Calculated properties

- C8H7BrClNO in P21/c, no. 14: r2SCAN+rVV10 shifted to the HSE06 gap refractive index n (λ → ∞) 1.79, electronic dielectric constant 3.21, real refractive index (589 nm) 1.84, Δn (long-wavelength limit) 0.198, birefringence at 589 nm 0.228, Abbe value 24
- GdAgP4O12 in P21/c, no. 14: r2SCAN shifted to the HSE06 gap refractive index n (λ → ∞) 1.64, electronic dielectric constant 2.69, real refractive index (589 nm) 1.65, Δn (long-wavelength limit) 0.033, birefringence at 589 nm 0.035, Abbe value 78
- FrCoBr3 in P63/mmc: r2SCAN+U+rVV10 shifted to the HSE06 gap refractive index n (λ → ∞) 1.87, electronic dielectric constant 3.49, real refractive index (589 nm) 1.91, Δn (long-wavelength limit) 0.028, birefringence at 589 nm 0.032, Abbe value 30
- Ba2DyAg5S6 in C2/m: r2SCAN shifted to the HSE06 gap refractive index n (λ → ∞) 2.50, electronic dielectric constant 6.25, real refractive index (589 nm) 2.69, Δn (long-wavelength limit) 0.094, birefringence at 589 nm 0.102, direct absorption edge (α = 1 μm⁻¹) 2.49 eV
- Na3NdBi2S6 in C2/m, no. 12: r2SCAN shifted to the HSE06 gap refractive index n (λ → ∞) 2.64, electronic dielectric constant 6.96, real refractive index (589 nm) 2.87, Δn (long-wavelength limit) 0.194, birefringence at 589 nm 0.265, Abbe value 8.8
- (C6H10N2)Br2 in P-1, no. 2: r2SCAN+rVV10 shifted to the HSE06 gap refractive index n (λ → ∞) 1.80, electronic dielectric constant 3.25, real refractive index (589 nm) 1.84, Δn (long-wavelength limit) 0.242, birefringence at 589 nm 0.268, Abbe value 28
- Tl2GaVCl6 in P-1, no. 2: r2SCAN+U+rVV10 shifted to the HSE06 gap refractive index n (λ → ∞) 2.12, electronic dielectric constant 4.49, real refractive index (589 nm) 2.36, Δn (long-wavelength limit) 0.068, birefringence at 589 nm 0.281, direct absorption edge (α = 1 μm⁻¹) 2.13 eV
- LiBi2PdO6 in R3: r2SCAN shifted to the HSE06 gap refractive index n (λ → ∞) 3.06, electronic dielectric constant 9.35, real refractive index (589 nm) 3.05, Δn (long-wavelength limit) 0.153, birefringence at 589 nm 0.571, direct absorption edge (α = 1 μm⁻¹) 1.22 eV
- Ba2InNbO6 in P4/mmm, no. 123: r2SCAN shifted to the HSE06 gap refractive index n (λ → ∞) 2.11, electronic dielectric constant 4.45, real refractive index (589 nm) 2.17, Δn (long-wavelength limit) 0.055, birefringence at 589 nm 0.052, direct absorption edge (α = 1 μm⁻¹) 3.90 eV
- SrHgZn2F8 in I-4: r2SCAN shifted to the HSE06 gap refractive index n (λ → ∞) 1.55, electronic dielectric constant 2.40, real refractive index (589 nm) 1.56, Δn (long-wavelength limit) 0.003, birefringence at 589 nm 0.003, Abbe value 58
- Pd3V2S8 in P-3m1, no. 164: r2SCAN+rVV10 shifted to the HSE06 gap refractive index n (λ → ∞) 2.97, electronic dielectric constant 8.81, real refractive index (589 nm) 3.77, Δn (long-wavelength limit) 0.516, birefringence at 589 nm 1.102, direct absorption edge (α = 1 μm⁻¹) 2.25 eV
- TlAgScBr6 in C2, no. 5: r2SCAN+rVV10 shifted to the HSE06 gap refractive index n (λ → ∞) 3.02, electronic dielectric constant 9.14, real refractive index (589 nm) 1.96, Δn (long-wavelength limit) 1.353, birefringence at 589 nm 0.283, direct absorption edge (α = 1 μm⁻¹) 0.79 eV
- C26H32B2N2P2 in P-1, no. 2: r2SCAN+rVV10 shifted to the HSE06 gap refractive index n (λ → ∞) 1.76, electronic dielectric constant 3.09, real refractive index (589 nm) 1.80, Δn (long-wavelength limit) 0.246, birefringence at 589 nm 0.274, Abbe value 26
- Sr3Bi2Te2S4 in R-3m, no. 166: r2SCAN+rVV10 shifted to the HSE06 gap refractive index n (λ → ∞) 3.00, electronic dielectric constant 8.99, real refractive index (589 nm) 3.68, Δn (long-wavelength limit) 0.154, birefringence at 589 nm 0.477, direct absorption edge (α = 1 μm⁻¹) 1.91 eV
- MgCr2S4 in P-3m1, no. 164: r2SCAN+rVV10 shifted to the HSE06 gap refractive index n (λ → ∞) 2.80, electronic dielectric constant 7.85, real refractive index (589 nm) 3.19, Δn (long-wavelength limit) 0.206, birefringence at 589 nm 0.223, direct absorption edge (α = 1 μm⁻¹) 2.40 eV
- KFeAlF6 in C2/c, no. 15: r2SCAN+U shifted to the HSE06 gap refractive index n (λ → ∞) 1.38, electronic dielectric constant 1.91, real refractive index (589 nm) 1.39, Δn (long-wavelength limit) 0.003, birefringence at 589 nm 0.003, Abbe value 94